Calculated properties

- near-interface Ge dangling-bond defect backed by one Ge and two Si at SiO$_2$ on relaxed Si$_{0.5}$Ge$_{0.5}$(001), 1.4 Å into the Si0.5Ge0.5 from interface 1, total charge 0, reaction: Ge• + H2 → Ge-H + H: RPBE (remark: one path at one site in one model; the same calculation in HSE06 missed its lab check) ΔE$_{rxn}$ (separated reactants → separated products) 1.79 eV